With transition-state theory on rev-vdW-DF2//r2SCAN+rVV10, we obtain for (cyclopentadienyl)tris(dimethylamido)hafnium adsorbed on a full inhibitor layer of hexanethiol (bound by HexSH → C6H13S* + ½ H2; 5.7 per nm²) on clean ruthenium (0001) surface (A = 1.57 nm², P = 10 Pa) (remark: not checked against measurements; with estimated vibrations) a log10(θ) at adsorption-desorption equilibrium for the intact molecule, 250 °C, reactions ignored of -12.2.

Calculations on (cyclopentadienyl)tris(dimethylamido)hafnium adsorbed on a full inhibitor layer of pyrrole (bound by pyrrole + OH* → C4H4N* + H2O; 3.3 per nm²) on amorphous HfO2 with 6.7 OH per nm² (1.19 nm² cell, gas at 10 Pa) with transition-state theory on ωB97M-V//r2SCAN+rVV10 (remark: not checked against measurements; one patch of a glass that a learned potential made; with estimated vibrations) yield a log10(θ) at adsorption-desorption equilibrium for the intact molecule, 250 °C, reactions ignored of -4.8.

Calculations on tricarbonyl(trimethylenemethane)ruthenium adsorbed on a full inhibitor layer of HCOOH (bound by HCOOH + NH2* → CHO2* + NH3; 4.3 per nm²), less one molecule per cell, on amorphous Si3N4 with 4.3 NH2 and 4.3 NH per nm² (1.16 nm² cell, gas at 10 Pa) with transition-state theory on rev-vdW-DF2//r2SCAN+rVV10 (remark: not checked against measurements; one patch of a glass that a learned potential made; the slab has a lower form; with estimated vibrations) yield a log10(θ) at adsorption-desorption equilibrium for the intact molecule, 250 °C, reactions ignored of -9.3.

With transition-state theory on HSE06-D3(BJ)//r2SCAN+rVV10, we obtain for H2 adsorbed on methylated amorphous SiO2 (a model of SiOCH), with 2.8 Si-CH3 and 1.4 OH per nm², carrying the product of O-H* + Ru(PhEt)(Et-chd) → O-Ru(PhEt)(Et-chd·H)* (A = 1.45 nm², P = 10 Pa) (remark: not checked against measurements; one patch of a glass that a learned potential made; the slab may have a lower form) a log10(θ) at adsorption-desorption equilibrium for the intact molecule, 250 °C, reactions ignored of -6.7.

With transition-state theory on optB88-vdW//r2SCAN+rVV10, we obtain for methoxo(methyl)bis(methylcyclopentadienyl)hafnium adsorbed on a full inhibitor layer of (dimethylamino)trimethylsilane (bound by SiMe3(NMe2) → SiC5H14N* + ½ H2; 2.0 per nm²), less one molecule per cell, on clean tungsten (110) surface (A = 1.48 nm², P = 10 Pa) (remark: not checked against measurements; with estimated vibrations) a log10(θ) at adsorption-desorption equilibrium for the intact molecule, 250 °C, reactions ignored of -1.0.

Calculations on Mo(CO)6 adsorbed on a full inhibitor layer of (dimethylamino)dimethyl(octyl)silane (bound by SiMe2(nOct)(NMe2) + H* → SiC10H23* + C2H7N; 2.7 per nm²), less one molecule per cell, on amorphous Al$_{2}$O$_{3}$ with 7.2 OH per 100 Å² of surface (A = 1.11 nm², P = 10 Pa) with transition-state theory on optB88-vdW//r2SCAN+rVV10 (remark: not checked against measurements; one patch of a glass that a learned potential made; the slab has a lower form; with estimated vibrations) yield a log10(θ) at adsorption-desorption equilibrium for the intact molecule, 250 °C, reactions ignored of -6.1.

Calculations on dicarbonyl(methylcyclopentadienyl)(nitrosyl)molybdenum adsorbed on a full inhibitor layer of bis(dimethylamino)dimethylsilane (bound by SiMe2(NMe2)2 → SiC4H12N* + C2H6N*; 1.1 per nm²), less one molecule per cell, on TiN(100) (clean surface) (A = 1.78 nm², P = 10 Pa) with transition-state theory on r2SCAN+rVV10 (remark: not checked against measurements; its electronic state is in doubt; with estimated vibrations) yield a log10(θ) at adsorption-desorption equilibrium for the intact molecule, 250 °C, reactions ignored of 0.0.